Computed values

crystal	case	method	remark	interaction energy (0.35 Å apart) [eV]	interaction energy (0.4 Å apart) [eV]	interaction energy (0.45 Å apart) [eV]	interaction energy (0.5 Å apart) [eV]	interaction energy (0.6 Å apart) [eV]	interaction energy (0.7 Å apart) [eV]
an isolated pair of neutral Br and Bi atoms	lowest electronic state found, relative to the separate atoms	scalar-relativistic ωB97M-V	not checked against measurements	9938.9	6873.6	4845.5	3459.1	1880.9	1104.0